Ni3Pt2Au (P4/mmm) | r2SCAN | nearest-neighbour bond length d(Ni–Pt) 2.60 Å | nearest-neighbour bond length d(Ni–Au) 2.70 Å
LaCuSe2 (lanthanum copper selenide) (#14) | r2SCAN+rVV10 | nearest-neighbour bond length d(Cu–Se) 2.37 Å | nearest-neighbour bond length d(La–Se) 2.97 Å
Cs2RhO3 (cesium rhodium oxide) (#63) | r2SCAN+rVV10 | nearest-neighbour bond length d(Rh–O) 1.76 Å | nearest-neighbour bond length d(Cs–O) 2.95 Å
intermetallic CaSc2Pt2 (#139) | r2SCAN | dNN(Pt–Pt) 2.65 Å | nearest-neighbour bond length d(Sc–Pt) 2.70 Å | nearest-neighbour bond length d(Ca–Pt) 3.39 Å
intermetallic Ti6IrAl (#38) | r2SCAN | nearest-neighbour bond length d(Ti–Ir) 2.71 Å | dNN(Ti–Ti) 2.72 Å | nearest-neighbour bond length d(Ti–Al) 2.75 Å
La6Si11 (lanthanum silicide) (#14) | r2SCAN | dNN(Si–Si) 2.35 Å | nearest-neighbour bond length d(La–Si) 3.10 Å
intermetallic Sr4PdIn3 (#25) | r2SCAN | nearest-neighbour bond length d(Pd–In) 2.76 Å | dNN(In–In) 3.01 Å | nearest-neighbour bond length d(Sr–Pd) 3.23 Å | nearest-neighbour bond length d(Sr–In) 3.33 Å
CaPt4In6 (I-42m) | r2SCAN | nearest-neighbour bond length d(Pt–In) 2.64 Å | nearest-neighbour bond length d(Ca–Pt) 3.26 Å
K5IO6 (C2/m) | r2SCAN | nearest-neighbour bond length d(I–O) 1.90 Å | nearest-neighbour bond length d(K–O) 2.62 Å
Ba8Sr2Ga (C2/m) | r2SCAN | nearest-neighbour bond length d(Ba–Ga) 3.31 Å | dNN(Ba–Ba) 3.89 Å | nearest-neighbour bond length d(Ba–Sr) 4.27 Å
LiMgMoCl6 (P-31c) | r2SCAN+U | nearest-neighbour bond length d(Mo–Cl) 2.48 Å | nearest-neighbour bond length d(Mg–Cl) 2.50 Å | nearest-neighbour bond length d(Li–Cl) 2.65 Å
Sc4InC2As (P-6m2) | r2SCAN | nearest-neighbour bond length d(Sc–C) 2.29 Å | nearest-neighbour bond length d(Sc–As) 2.83 Å | nearest-neighbour bond length d(Sc–In) 3.26 Å
intermetallic Rh3Sn7 (#229) | r2SCAN | nearest-neighbour bond length d(Rh–Sn) 2.76 Å
BaU2N4 (barium uranium nitride) (#227) | r2SCAN | nearest-neighbour bond length d(U–N) 2.28 Å | nearest-neighbour bond length d(Ba–N) 2.65 Å
RuAs4 (ruthenium arsenide) (#2) | r2SCAN | dNN(As–As) 2.40 Å | nearest-neighbour bond length d(Ru–As) 2.43 Å
BaGa4Te7 (Pmn21) | r2SCAN+rVV10 | nearest-neighbour bond length d(Ga–Te) 2.58 Å | nearest-neighbour bond length d(Ba–Te) 3.70 Å